the gas-phase dissociation PdCpH → PdCp + H | ωB97M-V//ωB97X-D3(BJ) (remark: not checked against measurements; a structure keeps a stray imaginary mode) | BDE at 0 K: 2.33 eV